{"formula": "non-crystalline InGaZnO₄ formed by cooling at 270 kelvin per picosecond", "case": "O atom (bonded to 2 In and 2 Zn; 3.24 Å from the defect) at interstitial H (charge +1; as a hydroxyl; nearest metals Zn at 2.3 Å, In at 2.5 Å, Zn at 2.8 Å, In at 2.9 Å and Zn at 3.1 Å)", "xc": "r²SCAN", "remark": "such values missed their lab check; a learned potential made the glass; the sign means little, as η is near 1", "C_Q (e²qQ/h) of ¹⁷O [MHz]": 1.75, "η (EFG)": 0.93}